DFT results

- Ba2HfZr2O8 [C2/m]: OFR2 electron band mass 1.18 m_0
- BiSbSe3 [Pmn21], sheet, 1 layer: SG4 electron band mass 0.13 m_0
- AlInN6Sc4 [Cmmm]: HSE06 electron band mass 0.31 m_0
- CdLiRbS2 [C2/m]: r2SCAN+D3(BJ)-ATM electron band mass 0.29 m_0
- scandium niobate [Cmcm]: PBEsol electron band mass 0.84 m_0
- LiAg3Cd2Ge2Se6Te2 [P1]: r²SCAN electron band mass 0.09 m_0
- Tl2ReBr6 [C2/m]: HSE06 (remark: not the ground state) electron band mass 0.78 m_0
- cobalt(III) chloride [C2/m], nanosheet, 3 layers: HISS (remark: doubtful) electron band mass 4.48 m_0
- Cl7IMo2O2 [P1]: vdW-DF-C09 electron band mass 1.11 m_0
- MgO8Sr2V2 [R-3m]: PBEsol electron band mass 1.91 m_0
- AgAuC4K2 [Pmmm]: rMS-RPBEl electron band mass 0.36 m_0
- CdS5SeZn5 [P2]: r²SCAN electron band mass 0.18 m_0
- Ag3GaLa2O6 [C2/m]: LDA electron band mass 0.56 m_0
- Cd2Li4S5SeSi2Te2 [P1]: EV93 electron band mass 0.31 m_0
- Br4K2Te [I4/mmm]: PBEsol electron band mass 0.54 m_0
- alpha-magnesium chloride [R-3m], nanosheet, 1 layer: rSCAN electron band mass 0.40 m_0
- CdSTe2Zn2 [I-4m2]: rMS-RPBEl electron band mass 0.10 m_0
- AsBi5Sb2Se4Te8 [Pm]: rev-vdW-DF2 electron band mass 0.21 m_0
- Ga3In3Se4Te2 [Cm], nanosheet, 1 layer: LDA electron band mass 0.15 m_0
- Al2As4B4PSb [Cm]: r²SCAN (remark: doubtful) electron band mass 0.35 m_0
- CuSScSe [C2/m]: LDA electron band mass 0.89 m_0
- platinum disulfide [R-3m], nanosheet, 2 layers: LDA electron band mass 0.53 m_0
- MoS8W3 [Pm], nanosheet, 1 layer: r2SCAN+D3(BJ) electron band mass 0.35 m_0
- O8Pb2Zr3 [C2/m]: PBEsol electron band mass 1.27 m_0